First-principles data

rhombohedral OsIr in R3̄m; r2SCAN; density 22.51 g/cm³; decomposition energy (negative if stable) 65 meV/atom; cohesive energy (E_coh) 7.57 eV per atom; density of states at the Fermi level 0.66 per eV per atom
triclinic Zn₂Sn₃Sb₂O₁₃ in P1̄; r2SCAN; shear modulus 69 GPa; Young's modulus E 180 GPa
Zr3Pt4 in R-3, (14-50) surface; r2SCAN; WF 4.1 eV
monoclinic NiP₂ (nickel diphosphide) in C2/c, (100)-oriented surface; RPBE; RPBE-calculated adsorption energy E_ads for COOH 0.10 eV; RPBE-calculated adsorption energy E_ads for HCOO 0.07 eV; difference in adsorption energies ΔΔE_ads(COOH − HCOO) at the RPBE level 0.03 eV
Zn3SbTe2 in Cmc21; r2SCAN; density 5.60 g/cm³; decomposition energy (negative if stable) 106 meV/atom; cohesive energy (E_coh) 2.21 eV per atom; density of states at the Fermi level 0.51 per eV per atom
orthorhombic As₂S₃ (arsenic trisulfide) in Pmn2₁, (010)-oriented surface; r2SCAN+rVV10; surface energy σ 0.1 J m⁻²
monoclinic Mg₃Rh₂Cu₂CdSb₄ in Pm, (100)-oriented surface; r2SCAN+rVV10; surface energy σ 1.0 J m⁻²
monoclinic ScH₂I in P2₁/m; r2SCAN; volume 20 Å³/atom
orthorhombic NbIrSi₂ in Pbam; r2SCAN; total magnetic moment per atom 0.0 μ_B/atom
monoclinic Te₂S in C2; HSE06; theoretical energy band gap 1.2 eV
monoclinic Li₂PrNdTe₄ in P2/m, (311̄)-oriented surface; r2SCAN (remark: 4f levels left out); ionization potential (IP) 5.0 eV
Na2MgB4C4 in P2/c; r2SCAN+rVV10; enthalpy of formation -0.2 eV per atom
tetragonal CaLaSc₃RuSn₂ in P4/mmm; r2SCAN; incompressibility 64 GPa
monoclinic Sr₅GdMg₆O₁₂ in P2₁/m; r2SCAN; density 4.91 g/cm³; decomposition energy (negative if stable) 133 meV/atom; cohesive energy (E_coh) 5.25 eV per atom
rhombohedral BiInTe₂ in R3̄m; HSE06 with spin-orbit coupling; E_g,dir − E_g (HSE06+SOC) 0.08 eV; spin–orbit lowering of the HSE06 gap E_g -0.15 eV
Ni4Ga3Al in Im-3m; PBEsol; enthalpy of formation -0.5 eV per atom
Nb4Fe5Si3 in R-3m; r2SCAN; theoretical energy band gap 0.0 eV
ThPt3 in P63/mmc, (0001) surface; RPBE; ΔE_O (RPBE) 0.57 eV; RPBE-calculated adsorption energy E_ads for CO -0.86 eV; difference in adsorption energy (O minus CO) calculated with the RPBE functional 1.42 eV
orthorhombic Ni₂MoO₆ in Pbcn; r2SCAN+U; density 5.39 g/cm³; decomposition energy (negative if stable) 136 meV/atom
cubic BaPtZn in P2₁3; r2SCAN; enthalpy of formation -0.7 eV per atom
KGdCuWO6 in P1; HSE06; theoretical energy band gap 3.7 eV
tetragonal MoNi₁₄Si in P4/mmm; r2SCAN; volume 11 Å³/atom
ScVO4 in C2/m; r2SCAN+rVV10; enthalpy of formation -3.2 eV per atom
tetragonal La₄Bi₂MgO₄ in I4/mmm; r2SCAN, harmonic; lowest zone-center optical phonon frequency from r2SCAN (imaginary modes shown as negative) 32 1/cm; highest zone-centre mode frequency from r²SCAN, neglecting LO–TO splitting 495 1/cm; lowest r2SCAN vibrational frequency among modes that double the unit cell (negative for an imaginary mode) -31 1/cm; r2SCAN most negative phonon frequency (0 if no imaginary modes) -31 1/cm; highest frequency in the r²SCAN phonon dispersion 523 1/cm